Relaxed structures from a DFT study of interstitial W inside the layer in free-standing monolayer 2H-MoS2

They can include metastable forms and reference structures, such as a clean host or a free molecule. Learned potentials proposed many of the starting structures, and made any amorphous part.

A slab (Mo36S72W, charge +2, net moment 2 μB), relaxed in HSE06:
109
Lattice="18.902 0 0 -9.451 16.3696 0 0 0 19" pbc="T T F"
S -0.01 2.198 7.759
S -7.552 15.261 7.758
S 7.581 15.289 7.769
S 6.312 1.826 7.935
S 9.449 1.822 7.937
S 12.581 1.829 7.936
S 7.878 4.547 7.938
S 11.017 4.549 7.937
S -1.616 4.628 7.944
S 1.602 4.627 7.936
S 4.738 4.551 7.935
S 14.156 4.56 7.939
S -3.159 7.298 7.936
S 0 7.305 7.935
S 3.158 7.293 7.937
S 6.304 7.27 7.937
S 9.449 7.264 7.937
S 12.595 7.27 7.939
S -4.71 9.983 7.935
S -1.568 10.007 7.937
S 1.577 10.009 7.937
S 4.719 9.991 7.936
S 7.875 9.979 7.937
S 11.028 9.978 7.939
S -6.252 12.655 7.943
S -3.124 12.716 7.934
S 0.006 12.729 7.936
S 3.137 12.723 7.934
S 6.271 12.676 7.948
S -4.643 15.442 7.935
S -1.555 15.457 7.936
S 1.562 15.459 7.936
S 4.663 15.46 7.947
S 3.152 1.82 7.972
S 15.728 1.844 7.96
S 9.461 12.696 7.959
Mo 0.023 0.013 8.357
Mo 6.334 0.003 9.488
Mo 9.453 0.003 9.489
Mo 12.569 0.009 9.49
Mo 4.741 2.736 9.487
Mo 7.879 2.73 9.488
Mo 11.015 2.734 9.489
Mo 14.151 2.74 9.49
Mo -1.603 2.817 9.49
Mo 1.568 2.829 9.488
Mo -0.001 5.502 9.49
Mo 3.17 5.483 9.489
Mo 6.305 5.457 9.489
Mo 9.447 5.453 9.489
Mo 12.588 5.459 9.49
Mo 15.725 5.496 9.492
Mo -1.577 8.198 9.49
Mo 1.578 8.199 9.49
Mo 4.73 8.183 9.49
Mo 7.877 8.171 9.49
Mo 11.023 8.17 9.49
Mo 14.173 8.182 9.491
Mo -3.139 10.904 9.49
Mo 0.004 10.915 9.489
Mo 3.148 10.91 9.49
Mo 6.292 10.878 9.49
Mo 9.45 10.883 9.49
Mo 12.623 10.868 9.491
Mo -7.816 13.571 9.489
Mo -4.686 13.616 9.489
Mo -1.561 13.636 9.489
Mo 1.572 13.639 9.489
Mo 4.698 13.624 9.49
Mo 7.844 13.6 9.488
Mo -6.218 16.312 9.487
Mo 6.25 16.358 9.488
W 0.022 0.013 10.614
S 3.155 1.82 11.002
S 6.311 1.827 11.041
S 9.448 1.822 11.04
S 12.58 1.829 11.043
S 15.727 1.844 11.019
S 7.877 4.547 11.04
S 11.016 4.549 11.042
S -1.613 4.627 11.037
S 1.601 4.627 11.042
S 4.739 4.55 11.041
S 14.155 4.559 11.042
S -3.158 7.299 11.046
S 0.001 7.305 11.045
S 3.159 7.293 11.042
S 6.304 7.269 11.041
S 9.449 7.264 11.042
S 12.595 7.27 11.042
S -4.709 9.984 11.046
S -1.568 10.007 11.043
S 1.577 10.009 11.043
S 4.718 9.99 11.043
S 7.875 9.978 11.043
S 11.027 9.977 11.042
S -6.251 12.658 11.035
S -3.124 12.717 11.044
S 0.006 12.729 11.042
S 3.137 12.723 11.045
S 6.27 12.677 11.031
S 9.461 12.695 11.019
S -4.644 15.441 11.041
S -1.555 15.457 11.041
S 1.561 15.459 11.043
S 4.664 15.459 11.031
S -0.006 2.188 11.242
S -7.559 15.269 11.24
S 7.588 15.293 11.226

A slab (Mo36S72W, charge +2), relaxed in HSE06:
109
Lattice="18.902 0 0 -9.451 16.3696 0 0 0 19" pbc="T T F"
S 7.747 15.386 7.617
S 14.14 4.542 7.719
S -3.149 7.295 7.685
S 0.024 7.287 7.741
S 12.571 7.258 7.704
S -4.707 9.995 7.685
S -1.547 10.02 7.712
S 11.003 9.975 7.719
S -3.128 12.746 7.741
S 9.406 1.822 7.802
S 12.577 1.82 7.77
S 15.753 1.864 7.773
S -0.002 1.986 7.759
S 1.58 4.535 7.839
S 7.827 4.519 7.814
S 10.979 4.529 7.754
S -1.587 4.578 7.763
S 6.281 7.235 7.802
S 9.412 7.244 7.754
S 3.165 7.255 7.798
S 1.606 10.013 7.755
S 4.741 9.996 7.782
S 7.865 9.982 7.77
S -6.28 12.706 7.763
S 3.179 12.748 7.775
S 6.324 12.721 7.78
S 9.491 12.71 7.773
S 0.024 12.754 7.755
S -7.732 15.375 7.759
S -4.733 15.47 7.838
S -1.585 15.483 7.798
S 1.576 15.477 7.782
S 4.728 15.485 7.78
S 6.225 1.835 7.871
S 4.702 4.473 7.871
S 3.088 1.783 7.988
W 9.439 16.363 8.934
Mo 14.17 8.181 9.234
Mo 9.453 0.003 9.344
Mo 12.605 0.013 9.329
Mo 15.773 0.055 9.301
Mo 11.006 2.731 9.324
Mo 14.157 2.749 9.304
Mo 9.429 5.444 9.325
Mo -0.018 5.503 9.325
Mo 12.575 5.455 9.272
Mo 15.709 5.503 9.251
Mo -1.577 8.201 9.258
Mo 1.579 8.2 9.312
Mo 4.729 8.185 9.344
Mo 7.868 8.166 9.324
Mo 11.012 8.162 9.272
Mo -3.137 10.903 9.258
Mo 0.016 10.922 9.287
Mo 3.169 10.924 9.319
Mo 6.314 10.91 9.329
Mo 9.459 10.885 9.304
Mo 12.621 10.852 9.251
Mo -4.694 13.602 9.325
Mo -1.56 13.636 9.312
Mo 7.934 13.632 9.301
Mo 1.594 13.651 9.319
Mo 4.757 13.659 9.324
Mo 7.85 2.72 9.384
Mo -1.605 2.805 9.367
Mo 6.281 5.438 9.384
Mo 3.145 5.459 9.382
Mo -7.824 13.577 9.367
Mo -3.151 16.363 9.381
Mo 4.68 2.702 9.474
Mo 1.483 2.795 9.488
Mo -6.288 16.256 9.488
S 14.15 4.585 10.825
S -1.677 4.691 10.84
S -3.174 7.312 10.797
S -0.027 7.331 10.849
S 12.603 7.276 10.804
S -4.706 9.965 10.797
S -1.573 10.004 10.815
S 11.046 9.962 10.825
S -6.227 12.572 10.84
S -3.115 12.681 10.849
S 8.074 15.575 10.766
S 9.459 1.815 10.9
S 12.594 1.838 10.868
S 15.716 1.852 10.866
S 7.882 4.551 10.916
S 11.026 4.557 10.857
S 1.551 4.664 10.939
S 3.14 7.313 10.893
S 6.302 7.284 10.9
S 9.46 7.27 10.857
S 1.577 10.023 10.855
S 4.734 10.017 10.881
S 7.888 9.987 10.868
S 0.017 12.723 10.854
S 3.174 12.746 10.868
S 9.462 12.684 10.866
S 6.344 12.75 10.86
S -4.636 15.38 10.938
S -1.548 15.433 10.893
S 1.591 15.46 10.88
S 4.763 15.488 10.859
S 6.305 1.797 10.963
S 4.709 4.562 10.963
Mo 0.769 0.444 11.096
S 3.006 1.735 11.09
S -0.205 2.46 11.383
S -7.422 14.962 11.383

A slab (Mo36S72W, charge +2), relaxed in HSE06:
109
Lattice="18.902 0 0 -9.451 16.3696 0 0 0 19" pbc="T T F"
S 0.001 2.201 7.805
S -7.544 15.27 7.805
S 7.549 15.271 7.807
S 6.32 1.831 7.934
S 9.452 1.827 7.934
S 12.583 1.831 7.934
S -1.614 4.637 7.942
S 1.616 4.637 7.942
S 4.745 4.559 7.934
S 7.884 4.552 7.933
S 11.02 4.552 7.933
S 14.158 4.559 7.934
S -3.159 7.299 7.93
S 0.001 7.308 7.929
S 3.161 7.299 7.931
S 6.308 7.272 7.934
S 9.452 7.268 7.933
S 12.596 7.273 7.934
S -4.709 9.985 7.93
S -1.569 10.007 7.932
S 1.572 10.007 7.932
S 4.711 9.985 7.931
S 7.877 9.982 7.934
S 11.027 9.982 7.934
S -6.242 12.654 7.942
S -3.121 12.717 7.929
S 0.001 12.728 7.932
S 3.124 12.717 7.929
S 6.245 12.654 7.942
S -4.627 15.451 7.942
S -1.549 15.457 7.931
S 1.552 15.458 7.93
S 4.63 15.451 7.942
S 3.172 1.831 7.961
S 15.732 1.832 7.96
S 9.452 12.708 7.96
Mo 0.003 0.002 8.4
Mo 6.352 0.006 9.487
Mo 9.452 0.005 9.486
Mo 12.553 0.006 9.487
Mo 4.747 2.741 9.486
Mo 7.885 2.737 9.486
Mo 11.019 2.737 9.486
Mo 14.157 2.741 9.486
Mo -1.585 2.823 9.487
Mo 1.586 2.824 9.487
Mo 0.001 5.513 9.486
Mo 3.181 5.498 9.487
Mo 6.313 5.46 9.486
Mo 9.452 5.457 9.485
Mo 12.591 5.46 9.486
Mo 15.723 5.498 9.487
Mo -1.576 8.199 9.486
Mo 1.578 8.199 9.486
Mo 4.731 8.183 9.486
Mo 7.88 8.174 9.486
Mo 11.024 8.174 9.486
Mo 14.174 8.183 9.486
Mo -3.138 10.906 9.486
Mo 0.001 10.914 9.485
Mo 3.141 10.906 9.486
Mo 6.282 10.868 9.487
Mo 9.452 10.89 9.486
Mo 12.623 10.868 9.486
Mo -7.799 13.586 9.487
Mo -4.676 13.614 9.486
Mo -1.561 13.637 9.486
Mo 1.564 13.637 9.486
Mo 4.679 13.614 9.486
Mo 7.801 13.586 9.487
Mo -6.213 16.331 9.487
Mo 6.216 16.333 9.487
W 0.003 0.002 10.604
S 3.174 1.832 11.01
S 6.321 1.831 11.038
S 9.452 1.827 11.038
S 12.583 1.831 11.038
S 15.73 1.833 11.011
S -1.613 4.639 11.031
S 1.615 4.639 11.031
S 4.746 4.559 11.038
S 7.884 4.552 11.038
S 11.02 4.552 11.038
S 14.158 4.559 11.038
S -3.159 7.3 11.041
S 0.001 7.309 11.042
S 3.161 7.3 11.041
S 6.308 7.273 11.038
S 9.452 7.268 11.038
S 12.596 7.273 11.037
S -4.708 9.984 11.041
S -1.569 10.007 11.039
S 1.572 10.007 11.039
S 4.711 9.984 11.042
S 7.877 9.981 11.038
S 11.027 9.982 11.038
S -6.24 12.654 11.031
S -3.121 12.716 11.042
S 0.001 12.727 11.039
S 3.123 12.717 11.042
S 6.243 12.654 11.031
S 9.452 12.706 11.011
S -4.627 15.449 11.031
S 4.629 15.449 11.031
S -1.549 15.457 11.041
S 1.551 15.457 11.041
S 0.001 2.2 11.195
S -7.546 15.27 11.195
S 7.55 15.272 11.193

A slab (Mo36S72W, charge +1, net moment 1 μB), relaxed in HSE06:
109
Lattice="18.902 0 0 -9.451 16.3696 0 0 0 19" pbc="T T F"
S 0.001 2.193 7.775
S -7.551 15.272 7.772
S 7.554 15.273 7.774
S 6.319 1.826 7.949
S 12.585 1.826 7.949
S 4.742 4.558 7.95
S 14.162 4.558 7.949
S -3.155 7.297 7.948
S 0.001 7.306 7.946
S 3.158 7.297 7.948
S -4.708 9.985 7.947
S 4.711 9.986 7.948
S 7.875 9.983 7.949
S 11.029 9.983 7.948
S -3.121 12.715 7.944
S 0.002 12.725 7.95
S 3.124 12.715 7.945
S -1.551 15.454 7.947
S 1.554 15.454 7.947
S 3.169 1.829 7.972
S 9.452 1.823 7.952
S 15.735 1.829 7.971
S 7.883 4.55 7.952
S 11.022 4.55 7.951
S -1.607 4.627 7.953
S 1.61 4.627 7.953
S 6.306 7.272 7.952
S 9.452 7.267 7.951
S 12.599 7.272 7.952
S -1.568 10.006 7.95
S 1.572 10.006 7.951
S -6.246 12.662 7.951
S 6.249 12.662 7.952
S 9.452 12.71 7.971
S -4.638 15.448 7.952
S 4.641 15.448 7.953
Mo 0.002 0 8.386
Mo 6.346 0.001 9.499
Mo 9.452 0.001 9.502
Mo 12.559 0.001 9.499
Mo 4.744 2.737 9.497
Mo 7.884 2.734 9.502
Mo 11.021 2.734 9.502
Mo 14.16 2.738 9.497
Mo -1.583 2.811 9.493
Mo 1.585 2.811 9.493
Mo -3.172 5.493 9.5
Mo 0.001 5.507 9.499
Mo 3.175 5.493 9.501
Mo 6.311 5.458 9.502
Mo 9.452 5.456 9.503
Mo 12.594 5.458 9.502
Mo -4.726 8.183 9.502
Mo -1.575 8.197 9.503
Mo 1.577 8.198 9.503
Mo 4.728 8.183 9.503
Mo 7.879 8.175 9.502
Mo 11.025 8.175 9.501
Mo -6.279 10.873 9.499
Mo -3.138 10.905 9.502
Mo 0.001 10.912 9.504
Mo 3.141 10.905 9.502
Mo 6.282 10.874 9.5
Mo 9.452 10.892 9.496
Mo -7.807 13.591 9.491
Mo -4.68 13.615 9.497
Mo -1.562 13.635 9.501
Mo 1.565 13.635 9.502
Mo 4.683 13.615 9.498
Mo 7.81 13.591 9.492
Mo -6.224 16.334 9.492
Mo 6.226 16.336 9.492
W 0.003 0 10.596
S 3.167 1.826 11.015
S 6.316 1.825 11.05
S 12.589 1.826 11.05
S 15.737 1.827 11.015
S -1.605 4.622 11.041
S 1.607 4.622 11.042
S 7.877 9.987 11.05
S 11.028 9.987 11.049
S -6.25 12.667 11.039
S 6.252 12.667 11.04
S 9.452 12.713 11.014
S -4.644 15.448 11.039
S 4.647 15.449 11.04
S 9.452 1.823 11.052
S 7.882 4.549 11.053
S 11.023 4.549 11.053
S 4.74 4.554 11.051
S 14.164 4.554 11.05
S -3.156 7.295 11.056
S 0.001 7.303 11.057
S 3.158 7.295 11.056
S 6.306 7.272 11.052
S 9.452 7.269 11.053
S 12.598 7.272 11.052
S -4.71 9.987 11.055
S -1.57 10.006 11.056
S 1.572 10.006 11.056
S 4.713 9.988 11.056
S -3.125 12.717 11.056
S 0.001 12.727 11.055
S 3.128 12.718 11.056
S -1.553 15.455 11.055
S 1.556 15.455 11.055
S 0.001 2.183 11.228
S -7.558 15.276 11.227
S 7.563 15.278 11.226

A slab (Mo36S72W), relaxed in HSE06:
109
Lattice="18.902 0 0 -9.451 16.3696 0 0 0 19" pbc="T T F"
S 0 2.185 7.741
S -7.558 15.277 7.734
S 7.561 15.279 7.736
S -3.153 7.293 7.949
S 0.001 7.301 7.948
S 3.154 7.293 7.95
S 9.451 7.27 7.95
S -4.71 9.989 7.946
S -1.569 10.005 7.948
S 1.572 10.005 7.948
S 4.712 9.99 7.947
S 7.874 9.99 7.947
S 11.029 9.99 7.947
S -3.126 12.718 7.942
S 0.001 12.726 7.947
S 3.128 12.718 7.943
S -1.556 15.454 7.946
S 1.559 15.455 7.946
S 3.16 1.825 7.979
S 6.313 1.824 7.95
S 9.452 1.821 7.951
S 12.59 1.824 7.95
S 15.742 1.826 7.978
S 7.88 4.549 7.951
S 11.023 4.549 7.951
S -1.601 4.612 7.958
S 1.602 4.612 7.958
S 4.735 4.555 7.952
S 14.168 4.555 7.952
S 6.303 7.273 7.952
S 12.601 7.273 7.951
S -6.256 12.676 7.951
S 6.259 12.677 7.952
S 9.451 12.719 7.974
S -4.655 15.451 7.952
S 4.658 15.451 7.954
Mo 0.003 0 8.367
Mo 9.452 -0.001 9.499
Mo 12.566 -0.002 9.499
Mo 4.739 2.735 9.5
Mo 7.881 2.732 9.5
Mo 11.022 2.732 9.5
Mo 14.163 2.736 9.5
Mo -1.582 2.797 9.498
Mo 1.582 2.797 9.498
Mo -3.167 5.489 9.502
Mo 0.001 5.501 9.502
Mo 3.168 5.488 9.502
Mo 6.307 5.458 9.501
Mo 9.452 5.456 9.5
Mo 12.596 5.459 9.5
Mo -4.724 8.185 9.5
Mo -1.574 8.197 9.502
Mo 1.576 8.197 9.502
Mo 4.726 8.185 9.501
Mo 7.878 8.178 9.498
Mo 11.026 8.178 9.498
Mo -6.28 10.882 9.496
Mo -3.138 10.906 9.498
Mo 0.001 10.913 9.5
Mo 3.14 10.907 9.499
Mo 6.282 10.882 9.497
Mo 9.452 10.897 9.495
Mo -7.819 13.6 9.491
Mo -4.685 13.618 9.495
Mo -1.563 13.634 9.498
Mo 1.566 13.635 9.498
Mo 4.688 13.619 9.496
Mo 7.821 13.601 9.492
Mo -6.237 16.34 9.493
Mo 6.239 16.342 9.494
Mo -3.113 16.368 9.498
W 0.003 0 10.585
S 3.162 1.822 11.017
S 6.312 1.822 11.048
S 9.452 1.821 11.048
S 12.59 1.823 11.049
S 15.74 1.824 11.017
S 7.88 4.549 11.049
S 11.023 4.549 11.049
S -1.6 4.609 11.044
S 1.6 4.608 11.044
S 14.167 4.554 11.05
S 6.304 7.274 11.048
S 9.452 7.272 11.048
S 12.599 7.275 11.048
S 7.876 9.992 11.046
S 11.028 9.992 11.045
S -6.259 12.679 11.037
S 6.261 12.68 11.038
S 9.452 12.719 11.012
S -4.659 15.449 11.038
S 4.662 15.45 11.039
S 4.736 4.553 11.05
S -3.154 7.294 11.054
S 0.001 7.301 11.057
S 3.155 7.294 11.054
S -4.711 9.992 11.05
S -1.57 10.007 11.052
S 1.572 10.007 11.052
S 4.714 9.992 11.051
S -3.128 12.719 11.051
S 0.001 12.727 11.051
S 3.13 12.72 11.052
S -1.557 15.453 11.051
S 1.559 15.454 11.051
S 0 2.168 11.266
S -7.571 15.282 11.26
S 7.575 15.285 11.261

A slab (Mo36S72W, charge -1, net moment 1 μB), relaxed in r2SCAN+rVV10:
109
Lattice="19.0338 0 0 -9.5169 16.4837 0 0 0 19" pbc="T T F"
S 7.56 15.358 7.701
S 0.016 2.149 7.768
S -7.624 15.413 7.759
S 6.359 1.834 7.948
S 9.517 1.831 7.947
S 12.677 1.83 7.942
S -1.606 4.64 7.942
S 1.613 4.639 7.947
S 4.768 4.587 7.947
S 7.935 4.582 7.945
S 11.102 4.581 7.943
S 14.272 4.58 7.944
S -3.174 7.342 7.942
S -0.001 7.347 7.942
S 3.172 7.342 7.943
S 6.345 7.327 7.946
S 9.518 7.327 7.944
S 12.689 7.327 7.944
S -4.744 10.063 7.944
S -1.584 10.073 7.945
S 1.575 10.071 7.945
S 4.735 10.057 7.944
S 7.925 10.067 7.944
S 11.103 10.073 7.947
S -6.296 12.771 7.947
S -3.151 12.807 7.945
S -0.007 12.81 7.947
S 3.136 12.799 7.942
S -1.57 15.558 7.946
S 1.559 15.555 7.944
S 3.192 1.84 7.97
S 15.859 1.823 7.967
S 6.283 12.755 7.951
S 9.511 12.831 7.971
S 4.67 15.549 7.951
S -4.686 15.559 7.952
Mo 9.459 16.431 8.337
Mo 11.099 2.75 9.499
Mo 14.264 2.745 9.496
Mo -1.595 2.829 9.495
Mo 1.615 2.822 9.498
Mo 4.777 2.756 9.504
Mo 7.939 2.752 9.502
Mo -3.181 5.523 9.5
Mo 0 5.532 9.502
Mo 3.186 5.527 9.504
Mo 6.352 5.499 9.502
Mo 9.519 5.497 9.499
Mo 12.687 5.496 9.498
Mo -4.757 8.242 9.502
Mo 4.753 8.24 9.504
Mo 7.931 8.239 9.5
Mo 11.103 8.24 9.499
Mo -1.587 8.252 9.504
Mo 1.583 8.251 9.505
Mo -6.322 10.965 9.504
Mo -3.161 10.981 9.506
Mo -0.005 10.984 9.507
Mo 3.152 10.977 9.506
Mo 6.314 10.953 9.504
Mo 9.511 10.985 9.498
Mo -7.855 13.692 9.5
Mo -4.72 13.714 9.507
Mo -1.577 13.727 9.508
Mo 1.566 13.724 9.507
Mo 4.703 13.704 9.504
Mo 7.845 13.696 9.498
Mo 6.267 16.437 9.496
Mo -6.264 16.469 9.501
Mo -3.132 16.48 9.506
Mo -0.003 16.479 9.505
Mo 3.124 16.477 9.503
W 9.466 16.436 10.612
S 3.192 1.842 11.036
S 15.856 1.827 11.023
S 9.511 12.825 11.024
S 6.36 1.837 11.061
S 9.519 1.835 11.058
S 12.679 1.834 11.056
S -1.605 4.635 11.059
S 1.61 4.635 11.056
S 4.77 4.588 11.059
S 7.937 4.583 11.057
S 11.103 4.582 11.054
S 14.27 4.578 11.051
S -3.176 7.339 11.062
S -0.002 7.344 11.065
S 3.172 7.341 11.065
S 6.348 7.327 11.057
S 9.519 7.326 11.054
S 12.687 7.325 11.055
S -4.746 10.06 11.064
S -1.585 10.071 11.066
S 1.575 10.07 11.067
S 4.737 10.056 11.066
S 7.929 10.066 11.057
S 11.1 10.07 11.054
S -6.3 12.772 11.063
S -3.153 12.806 11.069
S -0.006 12.81 11.068
S 3.139 12.801 11.07
S 6.287 12.759 11.056
S -4.691 15.561 11.059
S -1.57 15.56 11.068
S 1.561 15.558 11.066
S 4.676 15.552 11.053
S 0.011 2.128 11.23
S -7.647 15.421 11.249
S 7.585 15.374 11.299

A slab (Mo36S72W, charge -1, net moment 1 μB), relaxed in HSE06:
109
Lattice="18.902 0 0 -9.451 16.3696 0 0 0 19" pbc="T T F"
S 7.499 15.25 7.706
S 0.014 2.149 7.776
S -7.555 15.297 7.759
S 3.171 1.829 7.981
S 6.318 1.824 7.96
S 9.454 1.82 7.962
S 12.591 1.82 7.958
S 15.75 1.815 7.983
S -1.594 4.609 7.959
S 1.603 4.608 7.962
S 4.738 4.558 7.96
S 7.883 4.552 7.96
S 11.027 4.551 7.96
S 14.174 4.551 7.961
S -3.151 7.292 7.958
S 0 7.298 7.958
S 3.152 7.293 7.958
S 6.303 7.278 7.961
S 9.454 7.277 7.959
S 12.603 7.277 7.961
S -4.709 9.993 7.958
S -1.571 10.004 7.96
S 1.566 10.003 7.96
S 4.704 9.988 7.958
S 7.872 9.999 7.958
S 11.029 10.002 7.96
S -6.25 12.682 7.959
S -3.126 12.718 7.957
S -0.004 12.723 7.96
S 3.117 12.713 7.955
S 6.241 12.668 7.963
S 9.448 12.743 7.984
S 1.551 15.449 7.958
S 4.639 15.444 7.965
S -4.651 15.453 7.963
S -1.556 15.452 7.958
Mo 9.398 16.315 8.336
Mo 4.746 2.738 9.507
Mo 7.885 2.735 9.508
Mo 11.024 2.733 9.507
Mo 14.167 2.728 9.504
Mo -1.581 2.809 9.502
Mo 1.604 2.801 9.501
Mo -3.158 5.487 9.509
Mo 0.002 5.496 9.509
Mo 3.167 5.49 9.509
Mo 6.31 5.463 9.508
Mo 9.455 5.46 9.507
Mo 12.6 5.46 9.507
Mo -4.722 8.186 9.51
Mo -1.574 8.196 9.511
Mo 1.574 8.195 9.511
Mo 4.722 8.184 9.51
Mo 7.878 8.184 9.507
Mo 11.028 8.185 9.507
Mo -6.276 10.89 9.509
Mo -3.137 10.906 9.511
Mo -0.003 10.91 9.512
Mo 3.132 10.903 9.512
Mo 6.273 10.879 9.509
Mo 9.447 10.91 9.503
Mo -7.798 13.601 9.502
Mo -4.684 13.62 9.509
Mo -1.564 13.634 9.512
Mo 1.558 13.63 9.512
Mo 4.672 13.611 9.509
Mo 7.792 13.604 9.501
Mo 6.226 16.326 9.501
Mo -6.221 16.355 9.501
Mo -3.108 16.368 9.509
Mo -0.001 16.367 9.511
Mo 3.104 16.365 9.509
W 9.406 16.322 10.597
S 3.171 1.829 11.029
S 15.748 1.817 11.02
S 9.449 12.739 11.017
S 4.647 15.446 11.049
S 6.317 1.825 11.057
S 9.454 1.823 11.056
S 12.593 1.823 11.056
S 14.173 4.549 11.052
S -1.592 4.603 11.057
S 1.602 4.602 11.052
S 4.738 4.557 11.056
S 7.883 4.553 11.055
S 11.027 4.551 11.054
S -3.152 7.29 11.062
S 0 7.295 11.064
S 3.153 7.291 11.063
S 6.306 7.278 11.055
S 9.454 7.277 11.054
S 12.601 7.276 11.055
S -4.711 9.993 11.062
S -1.572 10.003 11.064
S 1.567 10.002 11.064
S 4.707 9.988 11.063
S 7.876 9.999 11.054
S 11.025 10.003 11.052
S -6.254 12.686 11.057
S -3.129 12.72 11.065
S -0.004 12.723 11.065
S 3.12 12.714 11.067
S 6.246 12.673 11.051
S -4.658 15.455 11.051
S -1.558 15.453 11.064
S 1.553 15.451 11.064
S 0.012 2.127 11.229
S -7.578 15.307 11.246
S 7.527 15.264 11.294

A slab (Mo36S72W, charge -2, net moment 2 μB), relaxed in r2SCAN+rVV10:
109
Lattice="19.0338 0 0 -9.5169 16.4837 0 0 0 19" pbc="T T F"
S -7.569 15.35 7.705
S -0.023 2.179 7.758
S 7.649 15.423 7.775
S 6.347 1.831 7.948
S 12.673 1.837 7.95
S 1.602 4.647 7.946
S 7.926 4.58 7.949
S 11.093 4.582 7.95
S 14.26 4.59 7.949
S -3.178 7.346 7.948
S 3.173 7.345 7.948
S 6.341 7.325 7.95
S 9.511 7.324 7.949
S -0.002 7.352 7.946
S -4.74 10.056 7.948
S 4.744 10.063 7.948
S 11.104 10.064 7.947
S -3.142 12.802 7.945
S 3.153 12.81 7.947
S 6.299 12.774 7.946
S -1.563 15.558 7.948
S 1.568 15.562 7.948
S 4.69 15.56 7.949
S 3.163 1.822 7.968
S 9.511 1.832 7.95
S 15.838 1.846 7.967
S -1.619 4.648 7.951
S 4.756 4.579 7.95
S 12.684 7.327 7.951
S -1.578 10.075 7.951
S 1.582 10.077 7.95
S 7.928 10.07 7.95
S -6.289 12.753 7.954
S 0.004 12.813 7.95
S 9.521 12.819 7.968
S -4.675 15.548 7.952
Mo -9.444 16.466 8.338
Mo 9.517 0 9.506
Mo 4.756 2.742 9.499
Mo 7.928 2.749 9.503
Mo -1.624 2.826 9.497
Mo 1.589 2.836 9.497
Mo 11.09 2.752 9.504
Mo 14.256 2.759 9.503
Mo -3.192 5.53 9.505
Mo -0.004 5.54 9.504
Mo 3.176 5.524 9.505
Mo 6.341 5.495 9.502
Mo 9.509 5.495 9.503
Mo 12.677 5.5 9.504
Mo 4.756 8.243 9.505
Mo 7.926 8.239 9.503
Mo 11.098 8.237 9.503
Mo 14.274 8.24 9.506
Mo -1.586 8.252 9.507
Mo 1.583 8.253 9.507
Mo -6.32 10.952 9.505
Mo -3.158 10.981 9.508
Mo 0.002 10.988 9.508
Mo 3.163 10.986 9.507
Mo 6.322 10.97 9.504
Mo 9.521 10.984 9.5
Mo -7.861 13.685 9.497
Mo -4.707 13.705 9.505
Mo -1.573 13.726 9.507
Mo 1.579 13.731 9.507
Mo 4.723 13.718 9.504
Mo 7.866 13.681 9.496
Mo -6.268 16.436 9.498
Mo -3.133 16.476 9.505
Mo 3.136 16.481 9.505
Mo 6.259 16.479 9.497
W -9.449 16.468 10.611
S 3.167 1.825 11.025
S 15.838 1.845 11.035
S 9.519 12.816 11.028
S 6.344 1.834 11.056
S 9.51 1.835 11.058
S 12.673 1.838 11.057
S -1.617 4.641 11.054
S 1.6 4.642 11.06
S 4.757 4.575 11.053
S 7.926 4.58 11.056
S 11.092 4.582 11.057
S 14.259 4.588 11.058
S -3.179 7.344 11.065
S -0.002 7.349 11.067
S 3.175 7.343 11.063
S 6.343 7.324 11.057
S 9.511 7.324 11.056
S 12.682 7.326 11.058
S -4.742 10.056 11.065
S -1.578 10.074 11.065
S 1.583 10.076 11.065
S 4.746 10.063 11.063
S 7.931 10.07 11.054
S 11.101 10.064 11.057
S -6.294 12.758 11.053
S -3.144 12.803 11.069
S 0.004 12.814 11.065
S 3.155 12.812 11.065
S 6.303 12.779 11.06
S -4.681 15.549 11.055
S -1.565 15.561 11.065
S 1.569 15.564 11.064
S 4.696 15.562 11.055
S -0.02 2.155 11.243
S 7.67 15.432 11.224
S -7.593 15.364 11.295
